Calculated properties

tetragonal CuCo2 (#139)
functional: OFR2
remark: doubtful: it includes the strain energy of another functional's geometry
formation energy per atom: 0.1 eV atom⁻¹

monoclinic Pd3Ni3Co2Fe2 (#6), (1,1) superlattice
functional: SevenNet-l3i5 (machine-learned potential)
compression modulus: 148 GPa

rhombohedral WTaS4 (#160), (1,1) superlattice
functional: r²SCAN+D3(BJ)
crystal density: 7.362 g/cm³
mean nearest-neighbour (NN) spacing: 2.434 angstrom
a-axis lattice constant: 3.246 angstrom
unit cell dimension c: 36.57 angstrom
avg. distance from W to its 6 NNs: 2.420 angstrom
avg. distance from Ta to its 6 NNs: 2.448 angstrom

PtPdNiAl (Pmmm)
functional: GGA-PBEsol
crystal density: 12.13 g/cm³
mean nearest-neighbour (NN) spacing: 2.622 angstrom
a-axis lattice constant: 3.549 angstrom
cell parameter along the b axis: 3.861 angstrom
unit cell dimension c: 3.869 angstrom
avg. distance from Al to its 12 NNs: 2.660 angstrom

Pd2AgZn (P4/mmm)
functional: r²SCAN
calculated band gap: 0.0 eV

hexagonal NiPtCo4 (#191)
functional: GGA-PBEsol
density of states within about 0.4 eV of the Fermi energy: 1.103 states/eV per atom
near-E_F spin polarization: -71.11 %
largest single-site spin moment (m_max): 1.730 Bohr magnetons
atomic orbital magnetic moment (most magnetic element): 0.043 Bohr magnetons

ZrTiTe4 (P2/m)
functional: r²SCAN+D3(BJ)
formation energy per atom: -0.9 eV atom⁻¹

cubic perovskite BaNbO3 (Pm-3m)
functional: MACE-MPA-0 (machine-learned potential)
formation energy per atom: -2.9 eV atom⁻¹

triclinic KHSO3 (#2)
functional: LDA
electron band mass: 1.45 m_e

tetragonal CdCu2GeSe2S2 (#111), (2,2) superlattice
functional: r²SCAN
directionally averaged hole effective mass (harmonic mean): 0.260 m_e

tetragonal FeWTa2 (#123)
functional: MACE-MPA-0 (machine-learned potential)
formation energy per atom: -0.1 eV atom⁻¹

hexagonal MnSe (#194)
functional: TASK
remark: not the ground state
density of states within about 0.4 eV of the Fermi energy: 0.227 states/eV per atom
near-E_F spin polarization: 26.78 %
largest single-site spin moment (m_max): 4.503 Bohr magnetons

rhombohedral Sc2AsBi (#166)
functional: PET-OMat-S (machine-learned potential)
volume per atom: 24 A^3/atom

rhombohedral Cd3Zn3Co2Mg4 (#166), (1,1) superlattice
functional: PBEsol+DMFT
calculated band gap: 0.0 eV

orthorhombic NiB (#63)
functional: GGA-PBEsol
density of states within about 0.4 eV of the Fermi energy: 0.311 states/eV per atom
Hill-averaged shear modulus G_H: 119.1 GPa
Young's modulus (Voigt–Reuss–Hill average): 313.5 GPa
Poisson's ratio from the Hill-averaged bulk and shear moduli: 0.316
polycrystalline P-wave velocity: 7.758 km s⁻¹
polycrystalline transverse sound velocity: 4.023 km s⁻¹

monoclinic In2Al2CuNiCo2 (#6), (2,2) superlattice
functional: GGA-PBEsol
formation energy per atom: -0.2 eV atom⁻¹

orthorhombic Pt3Pd3Ta2Mg4 (#51), (2,2) superlattice
functional: PET-MAD-S 1.6 (machine-learned potential)
Hill-averaged shear modulus G_H: 52.81 GPa
Young's modulus (Voigt–Reuss–Hill average): 138.4 GPa
Poisson's ratio from the Hill-averaged bulk and shear moduli: 0.310
polycrystalline P-wave velocity: 4.012 km s⁻¹
polycrystalline transverse sound velocity: 2.105 km s⁻¹
θ_D^el: 279.1 K

YLa3O (Pm-3m)
functional: r²SCAN+D3(BJ)-ATM
density of states within about 0.4 eV of the Fermi energy: 0.912 states/eV per atom

orthorhombic MoP2 (#36)
functional: LDA
remark: doubtful: it includes the strain energy of another functional's geometry
formation energy per atom: -0.6 eV atom⁻¹

monoclinic Zn2NiCuGe (#10), (1,1) superlattice
functional: HSE12s
calculated band gap: 0.0 eV

monoclinic NiIr3La2As2P2 (#3), (2,2) superlattice
functional: r²SCAN
formation energy per atom: -1.0 eV atom⁻¹

tetragonal Cr4AsP (#123), (1,1) superlattice
functional: GGA-PBEsol
remark: not the ground state
density of states within about 0.4 eV of the Fermi energy: 1.226 states/eV per atom
near-E_F spin polarization: 46.38 %
largest single-site spin moment (m_max): 1.700 Bohr magnetons
magnetocrystalline anisotropy energy (MAE, easy axis positive): -0.001 meV/atom
uniaxial magnetocrystalline anisotropy constant K_u (positive for easy axis): -0.008 MJ/m³
atomic orbital magnetic moment (most magnetic element): -0.005 Bohr magnetons

orthorhombic Al3RuNi (#65), (1,1) superlattice
functional: LAK
calculated band gap: 0.0 eV

rhombohedral Cu2SiGeAs2Te2 (#160), (2,2) superlattice
functional: GGA-PBEsol
calculated band gap: 0.0 eV